Q: What does r²SCAN give for WFeB (Pnma, no. 62)?
A: The nearest-neighbour Fe–B distance is 2.14 Å and the nearest-neighbour W–B distance is 2.33 Å.

Task: estimate the r²SCAN result for ZrIr6Ga5 (Cmmm, no. 65).
Answer: electronic density of states N(E_F) with SO coupling 0.24 per eV per atom

Q: What does r²SCAN give for SmNiB4 (I4/mmm, no. 139)?
A: The colour parameter L* is 74, the a* is 1, the b* coordinate in CIELAB colour space is 7 and the CIELAB chroma C* is 7.

Task: estimate the r²SCAN result for CsUNbO6 (P21/c, no. 14).
Answer: C44 36.4 GPa, C55 12.9 GPa, C66 12.2 GPa, C15 -3.1 GPa, C25 -9.5 GPa and C35 -20.1 GPa

Task: estimate the r²SCAN+rVV10 result for C12H6Br4O4S (C2/c, no. 15).
Answer: average volume per atom 14 A^3/atom

Q: What does r²SCAN+U give for ZnMoF5 (C2/c, no. 15)?
A: The conduction-band effective mass along the bc-plane normal is 0.54 m0, the effective mass of electrons along the crystallographic b axis is 0.65 m0 and the m_e*[001] is 0.74 m0.

Task: estimate the r²SCAN+U result for SrMnF6 (R-3m).
Answer: conduction-band density-of-states effective mass 12 m0, CB effective density of states at 300 K 9.9e+20 per cm³, energy separation to the next conduction band of the same spin 0.00 eV, energy separation to the opposite-spin conduction band minimum 0.68 eV, hole eff. mass 4.3 m0 and m_h* (DOS) 6.5 m0

Task: estimate the r²SCAN+U result for Ca2Ni3O8 (C2/m, no. 12).
Answer: effective hole mass parallel to a 1.9 m0 and m_h* along b 2.2 m0

Q: What does r²SCAN+U+rVV10 give for KTl2VCl5 (Immm, no. 71)?
A: The nearest-neighbour V–Cl distance is 2.41 Å, the nearest-neighbour Tl–Cl distance is 3.10 Å and the nearest-neighbour K–Cl distance is 3.48 Å.

Task: estimate the r²SCAN result for Zr4InGeC2 (P-6m2).
Answer: volume-normalised absorption cross-section of a small spherical particle in water over 400–700 nm 16 μm²/μm³ and volume-normalised absorption cross-section of a small spherical particle in water over 700–1350 nm 5.3 μm²/μm³

Q: What does r²SCAN give for CaTiN2 (R-3m, no. 166)?
A: The convex hull distance ΔE_hull is 35 meV atom⁻¹, the cohesive energy (E_coh) is 5.69 eV atom⁻¹ and the volumetric mass density is 4.18 g/cc.

Task: estimate the r²SCAN+U result for Fr2PuO5 (P4/mmm).
Answer: maximum integrated spin magnetization within an atomic sphere 1.07 μB

Task: estimate the r²SCAN result for Sc6Zr3In (P21/m, no. 11).
Answer: density of electronic states at ε_F 0.78 per eV per atom

Q: What does r²SCAN+U give for KLuCoO3 (Cmcm, no. 63)?
A: The m_e*[001] is 2.0 m0 and the electron effective mass along the a axis is 2.8 m0.

Task: estimate the r²SCAN result for Am2O2Se (P-3m1).
Answer: total magnetic moment per atom 2.4 μB/atom

Q: What does r²SCAN give for AuGa5 (C2/m)?
A: The volume-normalised absorption cross-section of a small spherical particle in water over 400–700 nm is 6.1 μm²/μm³ and the volume-normalised absorption cross-section of a small spherical particle in water over 700–1350 nm is 1.9 μm²/μm³.